Crystal  Symmetry  Functional  Enthalpy of formation [eV atom⁻¹]
CdSnBi2  I-42d  DFT (LDA)  0.1